compound; symmetry; method; result
ZnPtRhNi; I-4m2, No. 119; DFT (r2SCAN); "Zn 3d PDOS per atom integrated over occupied states 10; Zn 3d-band center vs. E_F (occupied states) -7.13 eV"
InTlI2; Amm2, No. 38; r²SCAN+rVV10; "I 5p PDOS per atom integrated over occupied states 5.2; band center ε_5p − E_VBM of occupied I states -2.14 eV"
CaMg3Ag2; P63/mmc; DFT (r2SCAN); "Ag 4d PDOS per atom integrated over occupied states 9.9; Ag 4d-band center vs. E_F (occupied states) -5.16 eV"
KGdP4O12; P21/c; DFT (r2SCAN); "P 3p PDOS per atom integrated over occupied states 1.1; band center ε_3p − E_VBM of occupied P states -5.40 eV; O 2p PDOS per atom integrated over occupied states 5.0; band center ε_2p − E_VBM of occupied O states -2.63 eV"
V3ICl7; P3m1, No. 156; r²SCAN+U+rVV10; "V 3d PDOS per atom integrated over occupied states 3.5; V 3d-band center vs. E_F (occupied states) -2.33 eV; I 5p PDOS per atom integrated over occupied states 5.2; I 5p-band center vs. E_F (occupied states) -2.84 eV; Cl 3p PDOS per atom integrated over occupied states 5.4; Cl 3p-band center vs. E_F (occupied states) -3.84 eV"
In2SeS2; I41md, No. 109; r²SCAN+rVV10; "In 5s PDOS per atom integrated over occupied states 1.0; band center ε_5s − E_VBM of occupied In states -5.66 eV; In 5p PDOS per atom integrated over occupied states 1.5; Se 4p PDOS per atom integrated over occupied states 4.5; band center ε_4p − E_VBM of occupied Se states -1.26 eV; S 3p PDOS per atom integrated over occupied states 4.6"
SrCo4Sb12; Im-3; DFT (r2SCAN); "Co 3d PDOS per atom integrated over occupied states 8.0; Co 3d-band center vs. E_F (occupied states) -2.15 eV; Sb 5s PDOS per atom integrated over occupied states 1.7; Sb 5s-band center vs. E_F (occupied states) -9.82 eV; Sb 5p PDOS per atom integrated over occupied states 3.4; Sb 5p-band center vs. E_F (occupied states) -3.68 eV"
WYBa2O6; P42/m, No. 84; r²SCAN+U; "O 2p PDOS per atom integrated over occupied states 5.0; band center ε_2p − E_VBM of occupied O states -4.12 eV"
Sn2AgPt9; P4/mmm, No. 123; DFT (r2SCAN); "Sn 5p PDOS per atom integrated over occupied states 2.5; Sn 5p-band center vs. E_F (occupied states) -5.23 eV"
MnCaF5; C2/c, No. 15; r²SCAN+U; "Mn 3d PDOS per atom integrated over occupied states 4.7; band center ε_3d − E_VBM of occupied Mn states -3.56 eV; F 2p PDOS per atom integrated over occupied states 5.7; band center ε_2p − E_VBM of occupied F states -3.63 eV"
gallium bismuthide; P4/nmm, No. 129; r²SCAN+rVV10; "Ga 4s PDOS per atom integrated over occupied states 1.4; Ga 4s-band center vs. E_F (occupied states) -5.49 eV; Ga 4p PDOS per atom integrated over occupied states 1.8; Bi 6s PDOS per atom integrated over occupied states 1.8; Bi 6s-band center vs. E_F (occupied states) -10.63 eV; Bi 6p PDOS per atom integrated over occupied states 3.0"
C7H5KO5S; P-1, No. 2; r²SCAN+rVV10; "O 2p PDOS per atom integrated over occupied states 4.8; band center ε_2p − E_VBM of occupied O states -2.82 eV; S 3p PDOS per atom integrated over occupied states 1.5; band center ε_3p − E_VBM of occupied S states -6.19 eV"